When the reaction Si3H8(g) + H* → SiH3* + Si2H6(g) (exchange with a surface group; the molecule's Si atom gives one of its own H atoms to the leaving group, and takes the surface's) at a surface Ge atom next to Si on H-covered Si(001)-2×1 (2.36 nm² cell) is calculated with ωB97M-V//r2SCAN+rVV10 (remark: not checked against measurements), the precursor-state adsorption energy before reaction (negative = bound) is -0.58 eV, the energy change on going from the separated reactants to the separated products is -0.42 eV, the E_rxn with the gaseous product still adsorbed, relative to the separated reactants is -0.88 eV and the desorption energy E_des (gaseous product) is 0.46 eV.
We ran rev-vdW-DF2//r2SCAN+rVV10 on the etch step (*O)3SiF + F2(g) → (*O)2SiF2 + *OF (F2 breaking the Si-O back bond) on α-cristobalite SiO2(101) with 4.9 ≡Si-OH per nm² (one OH per surface Si bearing it) (1.63 nm² cell) (remark: not checked against measurements) and found that its adsorption energy of the unreacted molecule (negative = exothermic) is -0.22 eV and its reaction energy referenced to the separated reactants is -1.21 eV.
When the reaction AsCl3(g) → AsCl2* + Cl* (dissociative adsorption) at two neighbouring rebonded atoms at a step's foot (bare Si and bare Si) on otherwise H-covered Si(001)-2×1 with rebonded SB steps (4.73 nm² cell) is calculated with ωB97M-V//r2SCAN+rVV10 (remark: not checked against measurements), the precursor-state adsorption energy before reaction (negative = bound) is -1.67 eV and the energy of reaction, from isolated reactants to product is -3.73 eV.
When the reaction TaCl5 → TaCl4* + Cl* (dissociative adsorption) on bare Ir(111) (1.02 nm² cell) is calculated with r2SCAN+rVV10 (remark: not checked against measurements), the precursor-state adsorption energy before reaction (negative = bound) is -2.85 eV, the energy of reaction, from isolated reactants to product is -3.05 eV and the reaction energy at the most stable site found, from separated reactants to product is -3.13 eV.
We ran rev-vdW-DF2//r2SCAN+rVV10 on the reaction Hf(NMe2)4 → Hf(NMe2)3* + NMe2* (dissociative adsorption) on clean Ge(100)-p(2×2) with buckled dimers (1.28 nm² cell) (remark: not checked against measurements) and found that its precursor-state adsorption energy before reaction (negative = bound) is -2.25 eV and its energy of reaction, from isolated reactants to product is -1.93 eV.
We ran HSE06-D3(BJ)//r2SCAN+rVV10 on the ligand transfer F* + SiBr4 → Br* + SiFBr3, which hands Br to a top La atom (originally bonded to 9 F) on LaF3(0001) (1.33 nm² cell) (remark: not checked against measurements) and found that its adsorption energy of the unreacted molecule (negative = exothermic) is -0.86 eV, its energy change of reaction, separated reactants to products after desorption is -0.83 eV, its energy change from the separated reactants to the products as adsorbed, desorption not included is -1.63 eV and its desorption energy of the product molecule is 0.81 eV.
We ran r2SCAN+rVV10 on the reaction SiCl3CH3(g) → SiCl2CH3* + Cl* (dissociative adsorption; SiCl2CH3 goes to the C atom and Cl to the Si atom) at an atom of a step's edge and the lower terrace's nearest (bare C and bare Si) on otherwise H-covered 4H-SiC(0001) with bilayer steps (2.62 nm² cell) (remark: not checked against measurements) and found that its precursor-state adsorption energy before reaction (negative = bound) is -0.47 eV and its energy of reaction, from isolated reactants to product is -2.25 eV.
We ran ωB97M-V//r2SCAN+rVV10 on the reaction O-H* + HfCl4 → O-HfCl3* + HCl (first ligand exchange) on hydroxylated hexagonal La2O3(0001) surface with 10.0 OH/nm² (1.20 nm² cell) (remark: not checked against measurements; other bonds change too) and found that its precursor-state adsorption energy before reaction (negative = bound) is -4.02 eV, its energy change on going from the separated reactants to the separated products is -2.28 eV, its E_rxn with the gaseous product still adsorbed, relative to the separated reactants is -3.00 eV and its desorption energy E_des (gaseous product) is 0.71 eV.
When the ligand transfer O* + SF4 → O-SF3* + F*, which hands F to a top Ti atom (originally bonded to 5 O) on clean (101) surface of anatase TiO2 (1.55 nm² cell) is calculated with rev-vdW-DF2//r2SCAN+rVV10 (remark: not checked against measurements; a ligand has nearly transferred in the adsorbed state), the adsorption energy of the unreacted molecule (negative = exothermic) is -0.90 eV.
We ran rev-vdW-DF2//r2SCAN+rVV10 on the ligand transfer F* + AlCl(CH3)2 → CH3* + AlFCl(CH3), which hands CH3 to a top Hf atom (originally bonded to 5 F and 3 O; already with 1 CH3 in place of as many F) on fluorinated (-111) facet of m-HfO2 carrying 18.3 F per square nanometre (1.31 nm² cell) (remark: not checked against measurements; the starting surface has a lower form; the surface is metastable, as it has a lower form) and found that its adsorption energy of the unreacted molecule (negative = exothermic) is -1.22 eV and its ΔE_rxn (separated reactants → separated products, lowest-energy surface configuration found) is 0.75 eV.
We ran r2SCAN+rVV10 on the ligand transfer O* + SF4 → O-SF3* + F*, which hands F to a top Co atom (originally bonded to 5 O) on CoO(100) at zero adsorbate coverage (1.42 nm² cell) (remark: not checked against measurements; a surface atom is also pulled from its site) and found that its adsorption energy of the unreacted molecule (negative = exothermic) is -2.19 eV.
When the reaction H2 → H* + H* (dissociative adsorption) on pristine α-Al2O3(0001) (1.37 nm² cell) is calculated with RPBE//r2SCAN+rVV10 (remark: not checked against measurements), the precursor-state adsorption energy before reaction (negative = bound) is -0.04 eV and the energy of reaction, from isolated reactants to product is -0.31 eV.
We ran HSE06-D3(BJ)//r2SCAN+rVV10 on the etch step *In + *OH + HF(g) → *In-F + H2O(g) (HF turning OH into H2O, with its F going to In) on amorphous InGaZnO4 with 6.9 OH per nm² (1.16 nm² cell) (remark: not checked against measurements; one patch of a glass that a learned potential made; the surface is metastable, as it has a lower form) and found that its adsorption energy of the unreacted molecule (negative = exothermic) is -0.94 eV, its energy change of reaction, separated reactants to products after desorption is -0.45 eV, its energy change from the separated reactants to the products as adsorbed, desorption not included is -1.06 eV and its desorption energy of the product molecule is 0.61 eV.
When the reaction WF6 → WF5* + F* (dissociative adsorption) on Mo(110)-(2×1)-O surface (0.5 ML, threefold hollow sites) (1.12 nm² cell) is calculated with r2SCAN+rVV10 (remark: not checked against measurements), the precursor-state adsorption energy before reaction (negative = bound) is -0.87 eV and the reaction energy at the most stable site found, from separated reactants to product is -1.58 eV.